When the etch step *MoO2 + *F → MoO2F(g) (the Mo is an adatom, and takes F from the terrace) on Mo(110) with 0.9 F per nm² on its terrace (1.12 nm² cell) is calculated with r2SCAN+rVV10, the molybdenum-fluorine distance in the transition-state geometry, for the bond that forms is 2.57 Å, the Mo-F distance at the transition state, a bond that the reaction breaks, shorter of two is 2.93 Å, the Mo–F distance at the saddle point, longer of two bonds broken by the reaction is 3.62 Å and the ν$_{imag}$ of the transition state (lower bound) is 164 1/cm.